Calculated properties

Formula, Symmetry, System, Theory, Result
Al2Se2Te, -, two-dimensional (2D) nanosheet, PBEsol, N(E) within ~0.2 eV of E_F 0.211 states/eV per atom
NbMoS4, P-6m2, +0.5% uniaxial strain along [11-20], GFN1-xTB (tight binding), N(E) within ~0.2 eV of E_F 0.746 states/eV per atom; ΔE vs. the undeformed cell 0.195 meV/atom; uniaxial normal stress (compression negative) 0.595 GPa
LaAu3SiAl, P2/m, -3% uniaxial strain along [100], optB88-vdW, N(E) within ~0.2 eV of E_F 0.385 states/eV per atom; ΔE vs. the undeformed cell 6.511 meV/atom; uniaxial normal stress (compression negative) -3.570 GPa
Ti2CN, R-3m, +2.25% biaxial strain in the (0001) plane, r2SCAN, N(E) within ~0.2 eV of E_F 0.303 states/eV per atom; ⟨v_F⟩ 6.334 10⁵ m/s
VWCN, Pmm2, -, PBEsol, N(E) within ~0.2 eV of E_F 0.136 states/eV per atom
AuAg7InSn, Pm, +1.6% uniaxial strain along [001], r2SCAN, N(E) within ~0.2 eV of E_F 0.294 states/eV per atom; ΔE vs. the undeformed cell 0.681 meV/atom; uniaxial normal stress (compression negative) 0.725 GPa
2H-NbSe2, P6_3/mmc, +0.5% biaxial strain in the (0001) plane, PBE+D3(BJ), N(E) within ~0.2 eV of E_F 0.875 states/eV per atom; ΔE vs. the undeformed cell 0.501 meV/atom; average in-plane stress (tensile positive) 0.982 GPa
LiO8, C2/m, +2% biaxial strain in the (001) plane, r2SCAN+D3(BJ), N(E) within ~0.2 eV of E_F 0.400 states/eV per atom
BaZrIn6, P4/mmm, -, PBEsol, N(E) within ~0.2 eV of E_F 0.482 states/eV per atom
MoReS4, -, "two-dimensional (2D) nanosheet, -1.5% biaxial strain in its plane", PBEsol, "N(E) within ~0.2 eV of E_F 0.461 states/eV per atom; ΔE vs. the undeformed cell 5.212 meV/atom; average in-plane stress σ_2D (+ tensile, − compressive) -1.992 N/m"
TaW, Cmmm, -, AM05, N(E) within ~0.2 eV of E_F 0.680 states/eV per atom; ⟨v_F⟩ 6.941 10⁵ m/s
FePtPdNi, R3m, +1% biaxial strain in the (10-10) plane, PBEsol, N(E) within ~0.2 eV of E_F 1.007 states/eV per atom; ⟨v_F⟩ 3.462 10⁵ m/s; spin polarization near the Fermi level -48.69 %; max. atomic spin moment m_s 2.845 μB; ΔE vs. the undeformed cell 2.949 meV/atom; average in-plane stress (tensile positive) 3.630 GPa
Y2Mn2N3Cl3, P-6m2, -, LDA, N(E) within ~0.2 eV of E_F 0.225 states/eV per atom; max. atomic spin moment m_s 4.088 μB
TiNb2MoN4, P3m1, "+1% biaxial strain in the (11-20) plane, other dimensions held", r2SCAN, N(E) within ~0.2 eV of E_F 0.372 states/eV per atom; ΔE vs. the undeformed cell 4.893 meV/atom; average in-plane stress (tensile positive) 7.751 GPa
NbNi2Zn, P4/mmm, -, PBEsol, N(E) within ~0.2 eV of E_F 0.560 states/eV per atom; ⟨v_F⟩ 4.210 10⁵ m/s
Na6CSe, P-6m2, -, AM05, N(E) within ~0.2 eV of E_F 0.217 states/eV per atom